First-principles data

Formula; Space group; Case; Theory; Remark; Result
YZnSn; P6_3/mmc; r2SCAN lattice parameters and atomic positions; r2SCAN + spin-orbit coupling + Boltzmann transport with a constant relaxation time; the same calculation in r2SCAN missed its lab check on Hall coefficients for a constant mean free path; "ordinary weak-field Hall coefficient at 295 K (negative if electron-like) (field along a) -9.03 ×10⁻¹⁰ m³/C; ordinary weak-field Hall coefficient at 295 K (negative if electron-like) (field along c) 10.4 ×10⁻¹⁰ m³/C; ordinary weak-field Hall coefficient at 295 K (negative if electron-like) (averaged over directions) -2.55 ×10⁻¹⁰ m³/C"
gas-phase reaction W(OMe)6 → WH(OMe)5 + HCHO; -; -; ωB97M-V//PBE0-D3(BJ); not checked against measurements; "activation enthalpy at 298 K (one step) 235.0 kJ/mol; Gibbs energy of activation at 298 K and 1 bar (one step) 236 kJ/mol; Gibbs energy of activation at 500 K and 1 bar (one step) 236 kJ/mol; Gibbs energy of activation at 700 K and 1 bar (one step) 236 kJ/mol"
Al at the Mo(110)/Si-terminated 3C-SiC(111) coincidence interface; -; 1 solute per 0.84 nm², 6:5 surface unit cell match, twist angle 19.5°, SiC strain 2.3% and 0.2%; r2SCAN; "not checked against measurements; an idealized interface, with no sites tried inside the SiC; includes a transfer of charge that parted faces wouldn't have"; free-surface segregation energy from a substitutional site in bulk Mo (negative if bound) (solute on the SiC fracture surface) -0.63 eV
h-boron nitride; -; B vacancy (VB), at the measured lattice, charge -2, spin 1/2, about Cs symmetry, nucleus: B with 3 N at 1.44 to 1.46 Å, 3.8 Å from the atom with the most spin, mean of 2 alike; r2SCAN on HSE06 geometries; in a test radical the isotropic part was over 25% off the all-electron value; "isotropic ¹¹B hyperfine coupling a 5.37 MHz; axial ¹¹B hyperfine coupling b (A∥ = a + 2b) 0.77 MHz"
H adatom on clean α-MoO3(010); -; 0.77 adsorbates per nm²; HSE06-D3//r2SCAN+rVV10; not checked against measurements; "adsorption energy (negative if bound) -3.01 eV; adsorption energy (against half a free H2 molecule) -0.74 eV"
bare copper(111); -; "reaction HfCl4 → HfCl3* + Cl* at a full inhibitor layer of acetylacetone (enol) (bound by Hacac → C5H7O2* + ½ H2; 2.7 per nm²), less one molecule per cell,, lateral cell area: 1.48 nm²"; r2SCAN+rVV10; not checked against measurements; "transition-state energy (relative to the separated reactants) -1.34 eV; shift of the transition-state energy by the inhibitor (inhibited less uninhibited surface, each at its best site) -0.23 eV; reaction energy (from the separated reactants to the adsorbed products) -1.47 eV"
non-crystalline HfO2 with 6.7 surface OH groups per square nanometer; -; "reaction O-H* + MoO2Cl2 → O-MoO2Cl* + HCl at a full inhibitor layer of 3-hexyne (bound by hexyne + H* → C6H11*; 2.5 per nm²), in-plane cell area 1.19 nm², pressure of the gas 10 Pa"; transition-state theory on HSE06-D3(BJ)//r2SCAN+rVV10; "not checked against measurements; an unconfirmed saddle; one patch of a glass that a learned potential made; with estimated vibrations"; "log10 of the net rate per site in s⁻¹, ignoring competing reactions (250 °C) -2.9; log10 of the net rate per site in s⁻¹, ignoring competing reactions (400 °C) -2.4; log10 of the net rate per site in s⁻¹, ignoring competing reactions (550 °C) -2.1"
O vacancy with two H inside, in amorphous InGaZnO (cation ratio In:Ga:Zn = 2:3:1); -; -; HISS; "a learned potential made the glass; not checked against measurements; in r2SCAN it would probably ionise first at some sites"; standard deviation over sites of the lowest single-hop barrier (charge 0, H moves among the metals) 0.62 eV